Formula & System & Theory & Remark & Result \\
\hline
gas-phase oxidative-addition pathway from RhH(CO)3 + CH3OH to RhH2(CH3O)(CO)3 & - & ωB97X-D3(BJ) & - & O···H distance for the cleaved bond in the product 2.55 angstrom; Mayer bond order (MBO) of the cleaved O–H bond in the product 0.00; r_Rh–O (new bond, product geometry) 2.01 angstrom; Mayer bond order between the newly bonded Rh and O atoms in the product 0.69; r_Rh–H (new bond, product geometry) 1.56 angstrom; Mayer bond order between the newly bonded Rh and H atoms in the product 0.87 \\
gas-phase oxidative addition Rh(MeCp) + CH3OH → RhH(CH3O)(MeCp) & - & ωB97X-D3(BJ) & - & O···H distance for the cleaved bond in the product 2.47 angstrom; Mayer bond order (MBO) of the cleaved O–H bond in the product 0.03; r_Rh–O (new bond, product geometry) 1.90 angstrom; Mayer bond order between the newly bonded Rh and O atoms in the product 0.77; r_Rh–H (new bond, product geometry) 1.56 angstrom; Mayer bond order between the newly bonded Rh and H atoms in the product 0.92 \\
gas-phase reaction between Si(CH3)4 and atomic O yielding Si(CH2)(CH3)3 and OH by abstraction & - & ωB97X-D3(BJ) & - & length of the new oxygen–hydrogen bond in the second reaction product 0.98 angstrom; Mayer bond order between the newly bonded O and H atoms in the second product 0.99; Hirshfeld charge at the O center of the second product -0.17 e \\
the gas-phase oxidative addition Mo(C6H6)(CO)2 + CH3OH → MoH(C6H6)(CH3O)(CO)2 & - & ωB97X-D3(BJ) & the path may end in a higher isomer of the product & O···H distance for the cleaved bond in the product 3.53 angstrom; Mayer bond order (MBO) of the cleaved O–H bond in the product 0.00; r_Mo–O (new bond, product geometry) 2.05 angstrom; Mayer bond order between the newly bonded Mo and O atoms in the product 0.82; r_Mo–H (new bond, product geometry) 1.71 angstrom; Mayer bond order between the newly bonded Mo and H atoms in the product 0.80 \\
gas-phase oxidative-addition pathway from Pt(CH2CHCH2)2 + CH3OH to PtH(CH2CHCH2)2(CH3O) & - & ωB97X-D3(BJ) & a species has a lower, rearranged form & O···H distance for the cleaved bond in the product 2.62 angstrom; Mayer bond order (MBO) of the cleaved O–H bond in the product 0.00; r_Pt–O (new bond, product geometry) 2.04 angstrom; Mayer bond order between the newly bonded Pt and O atoms in the product 0.62; r_Pt–H (new bond, product geometry) 1.57 angstrom; Mayer bond order between the newly bonded Pt and H atoms in the product 0.85 \\
the gas-phase oxidative addition Cu(hfac) + CH3OH → CuH(CH3O)(hfac) & hfac: hexafluoroacetylacetonate & ωB97X-D3(BJ) & a species has a lower, rearranged form & O···H distance for the cleaved bond in the product 2.00 angstrom; Mayer bond order (MBO) of the cleaved O–H bond in the product 0.10; r_Cu–O (new bond, product geometry) 1.75 angstrom; Mayer bond order between the newly bonded Cu and O atoms in the product 0.97; r_Cu–H (new bond, product geometry) 1.41 angstrom; Mayer bond order between the newly bonded Cu and H atoms in the product 0.78 \\